DFT results

ligand exchange [Sn(OH)₆]²⁻ + C₆H₈O₇ → [Sn(C₆H₅O₇)(OH)₃]²⁻ + 3 H₂O in water, ligand, in any protonation state: citrate | r2SCAN-D4/SMD//B3LYP-D4 with 12 explicit outer waters (remark: not checked against measurements, and ωB97M-V/SMD's mean absolute error on binding constants is 2.5 log units) | common logarithm of the reaction equilibrium constant at 25 °C 14.2
HfO₂ (hafnia) (space group Pca2₁), Ta_Hf-Sc_Hf pair, charge -1, spin 1/2, about C1 symmetry, nucleus: O with 1 Ta at 2.04 Å and 2 Hf at 2.11 to 2.14 Å, 2.04 Å from the atom with the most spin | HSE06 hybrid DFT (remark: the electron may be partly the host's own) | isotropic ¹⁷O HFCC 3.75 MHz | A_dip(¹⁷O) (A∥ = A_iso + 2A_dip) -4.39 MHz | oxygen-17 quadrupole coupling constant (QCC) 2.69 MHz | η_Q 0.25 | net spin within the atom's Voronoi cell 0.044 electrons | integrated p spin density inside the atomic PAW sphere 0.007 electrons
Ge(111), with one H on each top Ge atom, ordered monolayer of the alkene C10H20 (Ge-H* + R-CH=CH2 → Ge-CH2CH2R*, R = octyl), 3.61 molecules per nm², 1 per cell | r2SCAN+rVV10 on rev-vdW-DF2 geometries (remark: not checked against measurements) | monolayer formation energy per molecule from the uncoated substrate and the vapor (negative values favorable) -2.04 eV
H₂ adsorbed on Ir(111) precovered with 2.5 Me-amd per nm², 1.61 nm² cell, Me-amd: N,N'-dimethylacetamidinate | rev-vdW-DF2 (remark: this method missed its lab check on clean surfaces) | surface binding energy of the adsorbate, E_b (negative if bound) -0.10 eV
a-InGaZnO (In:Ga:Zn = 2:3:1), O atom (neighbours Ga at 1.84 Å (which has 4 O), Ga at 2.06 Å (5 O), In at 2.08 Å (4 O)), sample 7, generated by quenching, no defect introduced | r2SCAN meta-GGA (remark: not checked against measurements; a learned potential made the glass) | O 1s BE shift (initial state only) vs. mean O BE of the defect-free film -0.14 eV
the aqueous cleavage of the Sc-O bond of Sc(OH)2(H2O)-OSi(OH)3 (a cluster model of a silicate of Sc) by H3PO4, 3 further explicit waters, etchant at 1 mol/L, a path on which the metal first binds the new group | ωB97M-V/SMD//B3LYP-D4 (remark: this method missed its lab check; the change with temperature is unreliable; the metal has fewer neighbors than in many solids, so may react far more easily than its film; the metal may hold too few waters; ωB97M-V's barriers on metals are below measured ones; forms with a further bridge, which can be much lower, were left out) | activation free energy at 80 °C (largest rise from the reactants or any earlier minimum) 53.5 kJ/mol | base-10 logarithm of the per-bond Eyring rate in s⁻¹ at 80 °C and an etchant concentration of 1 mol L⁻¹ 5.0 | activation free energy at 160 °C (largest rise from the reactants or any earlier minimum) 55.2 kJ/mol | base-10 logarithm of the per-bond Eyring rate in s⁻¹ at 160 °C and an etchant concentration of 1 mol L⁻¹ 6.3
amorphous In-Ga oxide (In:Ga = 2:1), In atom (bonded to 6 O; 2.89 Å from the defect) at interstitial H (charge -1; as a hydroxyl; nearest metals Ga at 2.4 Å, In at 2.5 Å, In at 2.7 Å, In at 2.9 Å and In at 3.0 Å) | LAK on r2SCAN geometries (remark: such values missed their lab check, which had only other elements; a learned potential made the glass; the structure isn't a minimum in HSE06; it may ionize in a larger cell; metals trap two of the electrons, and in HSE06 such forms are almost never as stable as charge +1) | ¹¹⁵In nuclear quadrupole coupling constant (C_Q) 258 MHz
α-cristobalite SiO₂(101) with a single-silanol density of 4.9 nm⁻², band of the O-H stretch of weakly hydrogen-bonded OH bonded to Si (the lower in wavenumber of 2 such; 2 modes per cell) at the reacting site before the step O-H* + HfBr4 → O-HfBr3* + HBr, 1.6 nm² per periodic cell | DFT (PBEsol) | average length of the stretching bonds 0.985 Å
gaseous Sc(OH)(OEt)2, name: diethoxo(hydroxo)scandium | ωB97X-D3(BJ) | zero-point vibrational energy 4.166 eV
GaAs (gallium(III) arsenide), Si_As-N_As pair, charge -1, Cs symmetry, local vibrational mode: the 6th highest of 6, mainly a stretch of Ga-Si | r2SCAN meta-GGA | ²⁸Si→³⁰Si isotope shift of the harmonic frequency for the defect's Si atom -9.8 cm⁻¹
clean rutile-type GeO₂(110), etch step *GeBr3 + HBr(g) → *GeBr3-Br + H (on 1 O) (HBr splitting its H-Br bond; once the site has reacted with 3 HBr), A_cell = 1.07 nm² | rev-vdW-DF2//r2SCAN+rVV10 (remark: not checked against measurements; other bonds change too; sensitive to the slab's thickness) | product energy minus the sum of the isolated reactant energies -1.67 eV
3C-silicon carbide (space group F-43m), Co_Si defect, 3C polytype, charge 0, spin 1/2, about Cs symmetry, nucleus: Si with 4 C at 1.88 to 1.90 Å, 3.08 Å from the atom with the most spin, mean of 2 alike, the higher in isotropic coupling's size of 2 such | r2SCAN on HSE06 geometries (remark: the isotropic part lacks core polarization) | ²⁹Si isotropic hf coupling (A_xx + A_yy + A_zz)/3 -8.20 MHz | axial spin-dipolar term b of the ²⁹Si A-tensor (A∥ = a_iso + 2b) -0.54 MHz